Formula, Symmetry, Method, Volume [Å³/atom]
VFe2, No. 139, r2SCAN meta-GGA, 12
WOCl3, Imm2, r2SCAN+rVV10, 22